At the r²SCAN level, CmFe3Si2 (P6/mmm) shows a formation energy of -0.4 eV/atom.